Computed values

compound & symmetry & method & result \\
\hline
La$_2$TiIr$_4$Si$_3$(104) & P$\bar{4}$m2 & DFT-r2SCAN & surface energy 1.71 J/m2 \\
LaCeCuO$_4$ & P3m1 & r²SCAN+U & density 5.95 g/cm³; energy above competing phases 23 meV/atom \\